Formula  Case  Theory  Remark  Adatom detachment energy (one atom, final state an isolated adatom) [eV]
a 4-atom Nb cluster on bare TiC(100)  lowest form found, unreacted with the surface  RPBE  the same calculation in r2SCAN+rVV10 missed its lab check; rests on an intact structure that is metastable against reacting with the surface; a cluster reacted with the surface in this method; the heaped form may be barely stable, or a saddle  1.49